DFT results

According to PBEsol, S substituting for Se in cubic Na3PSe4 in I-43m (1 in 16) has a substitution energy of -0.32 eV. At the SOGGA11 level, Hf_Ta in tantalum (Ta) in #229 (substitution level 1/32) (remark: doubtful: it includes the strain energy of another functional's geometry) shows a substitution energy of 0.43 eV. According to r²SCAN, Al substituting for Hg in BeHgS2 in R3m (1 in 13) (remark: doubtful) has a substitution energy of -1.76 eV. According to HSE06, Li_Ag in AgAl₆ in #166 (substitution level 1/4) has a substitution energy of -0.40 eV. According to r²SCAN, Ca_V in alpha-zinc orthovanadate (substitution level 1/4) (remark: doubtful) has a substitution energy of 6.41 eV. According to MACE-MPA-0 (machine-learned potential), S_N (site 3 of 4) in Hf₂CN in #25 (substitution level 1/8) has a substitution energy of 2.22 eV. At the MACE-MPA-0 (machine-learned potential) level, Zn_Al in CaCuAl in #157 (substitution level 1/9) shows a substitution energy of 0.20 eV. According to PET-OMAD-S (machine-learned potential), Ge_Cu (site 2 of 2) in famatinite-type Cu₃AsSe₄ (substitution level 1/12) has a substitution energy of 0.67 eV. At the r2SCAN+SOC level, In_Cu in dicalcium cuprate (Ca₂CuO₃) in #71 (substitution level 1/5) (remark: doubtful: it includes the strain energy of another functional's geometry) shows a substitution energy of 0.59 eV. At the PET-OMAD-S (machine-learned potential) level, Zr_Ta in ScTa₂Al₄ in #139 (substitution level 1/8) shows a substitution energy of -0.06 eV. According to HSE06, Ge_As (next to 4 Al) in GaAl₃PAs₃ in #38 (substitution level 1/18) (remark: doubtful: it includes the strain energy of another functional's geometry) has a substitution energy of 2.59 eV. According to r2SCAN-L, Pd_Pt in Nb₇Pt in #166 (substitution level 1/4) (remark: doubtful: it includes the strain energy of another functional's geometry) has a substitution energy of 0.96 eV. According to HSE06, Bi_Zn (site 3 of 3) in tetragonal zinc phosphide (substitution level 1/24) (remark: doubtful: it includes the strain energy of another functional's geometry) has a substitution energy of 2.40 eV. According to MACE-MPA-0 (machine-learned potential), Re_Mn in MnGaGe in #129 (substitution level 1/8) has a substitution energy of 0.54 eV. According to r²SCAN, As_S in a sheet of tantalum disulfide (TaS₂) (substitution level 1/24) (remark: doubtful) has a substitution energy of 1.69 eV. According to SevenNet-l3i5+D3(BJ) (machine-learned potential), Se_O (site 7 of 9) in δ-strontium metasilicate (substitution level 1/18) has a substitution energy of 4.87 eV.